Computed values

HfNiSi2 [P4/nmm]
functional: r2SCAN
cell parameter a: 3.673 Å
unit cell dimension c: 8.757 Å